- gaseous Zr(NMe2)3(OSiH3)⁺, doublet, cation of: tris(dimethylamido)(siloxo)zirconium: ωB97X-D3(BJ) largest ∠N–Zr–O 117 deg